Computed values

formula & space group & system & functional & result & observed \\
\hline
ditantalum silicide & Pnma & - & r2SCAN & B0 221 GPa & - \\
Zr3O3N2 & Cmcm & - & HSE06 & theoretical direct band gap 4.49 eV; theoretical Eg (with SOC) 4.49 eV & - \\
M-LiTa3O8 & - & - & r2SCAN+rVV10 & net magnetic moment μ 0.00 μ_B/atom & - \\
Th3PN3 & R-3 & - & r2SCAN & density 8.62 g/cm^3; decomposition energy ΔEd (compound minus competing phases) 22 meV atom⁻¹; cohesive energy 6.91 eV atom⁻¹ & - \\
CuGeAsTe & Pca21 & temperature: 300 & r2SCAN & Γ_4ph/Γ_total of heat-carrying phonons at room temperature (r2SCAN, BTE) 11.2 %; MFP below which phonons contribute 50% of κ_lat at room temperature (r²SCAN, BTE) 107.6 nm & - \\
wolframite-type ScNbO4 & P2/c & - & Boltzmann equation in the hybrid HSE06 & HSE06 BTE fraction of phonon thermal conductivity arising from intermode tunneling at room temperature 5.98 %; highest-to-lowest directional ratio of lattice thermal conductivity κl at room temperature obtained by solving the BTE with HSE06 1.84; lowest principal lattice thermal conductivity (LTC) at room temperature from an HSE06 phonon BTE calculation 5.90 W m⁻¹ K⁻¹; mean relative phonon linewidth at room temperature (BTE, HSE06) 1.85 %; average lattice thermal conductivity at room temperature from the Boltzmann transport equation (HSE06) 8.51 W m⁻¹ K⁻¹; isotropically averaged κph for 20 nm grains at room temperature at the HSE06 level 4.3 W m⁻¹ K⁻¹ & - \\
Gd2Zr2O7 & Fd-3m & - & r2SCAN & cell volume per atom 13.4 Å^3/atom & - \\
zinc-blende ZnSe & F-43m & - & Boltzmann equation in r2SCAN & ratio of coherence conductivity κc to total lattice thermal conductivity κL at room temperature (BTE with the r2SCAN functional) 1.00 %; κL anisotropy (max/min) at room temperature from the r²SCAN phonon BTE 1.00; worst-direction phonon thermal conductivity kph at room temperature (Boltzmann transport, r2SCAN) 19.69 W m⁻¹ K⁻¹; mean relative phonon linewidth at room temperature (BTE, r2SCAN) 1.00 %; directionally averaged lattice contribution to the thermal conductivity at room temperature (DFT, r2SCAN) 19.7 W m⁻¹ K⁻¹ & thermal conductivity = 18 W/(m K) (polycrystal, CVD) \\